DFT results

According to r2SCAN meta-GGA, SrNi12Si6 (R-3m) has an average partial charge on strontium by Bader partitioning of 1.43 e, an average partial charge on nickel by Bader partitioning of -0.38 e and an average partial charge on silicon by Bader partitioning of 0.53 e.
At the r2SCAN+U level, CaGa₂MoO₆ (C2/c) shows an average partial charge on calcium by Bader partitioning of 1.58 e, an average partial charge on gallium by Bader partitioning of 1.93 e, an average partial charge on molybdenum by Bader partitioning of 2.39 e and an average partial charge on oxygen by Bader partitioning of -1.31 e.